crystal & system & method & result \\
\hline
transition state of the gas-phase ligand exchange Ir(acac)(cod) + Al(CH3)2Cl → Ir(cod)Cl + Al(acac)(CH3)2 & singlet path, step 2 of 2; acac: acetylacetonate, cod: 1,5-cyclooctadiene & ωB97X-D3(BJ) & r_Al–O (bond formed during the reaction) 1.85 Å; Mayer bond order for the aluminum–oxygen bond established in the course of the reaction 0.81 \\
the transition state of the gas-phase ligand exchange Ir(hfac)(CO)2 + AlCl3 → IrCl(CO)2 + Al(hfac)Cl2 & singlet path, step 2 of 2; hfac: hexafluoroacetylacetonate & ωB97X-D3(BJ) & r_Al–O (bond formed during the reaction) 1.88 Å; Mayer bond order for the aluminum–oxygen bond established in the course of the reaction 1.15 \\
first transition state in the aqueous cleavage of the Al-O bond of Al(OH)2(H2O)-OAl(OH)2(H2O) (a cluster model of Al2O3) by oxalic acid & 3 further explicit waters, etchant at 1 mol/L, a path on which the metal first binds the new group; at this point: Al-O forms & B3LYP-D4/C-PCM & length of the Al–O bond to the leaving group 1.797 Å; magnitude of the unstable-mode frequency 88 cm⁻¹; internuclear distance of the nascent Al–O bond 2.631 Å; ∠(incoming group···central atom–leaving group) 76 deg \\
transition state in the aqueous cleavage of the Al-O bond of [Al(OH)3-OSi(OH)3]⁻ (a cluster model of a silicate of Al) by water & 3 further explicit waters, in pure water, hydrolysis; at this point: Al-O breaks & B3LYP-D4/C-PCM & length of the Al–O bond to the leaving group 2.275 Å; magnitude of the unstable-mode frequency 96 cm⁻¹ \\
the product complex of the gas-phase protolysis Al(CH3CH(CH3)O)(CH3)2 + CH3SH → Al(CH3S)(CH3)2 + CH3CH(CH3)OH & singlet & ωB97X-D3(BJ) & Al–O distance (bond broken in the reaction) 1.99 Å; Mayer bond order of the reaction's scissile Al–O bond 0.47; H–S distance (bond broken in the reaction) 2.57 Å; Mayer bond order of the reaction's scissile H–S bond 0.07; r_Al–S (bond formed during the reaction) 2.24 Å; Mayer bond order for the aluminum–sulfur bond established in the course of the reaction 1.01 \\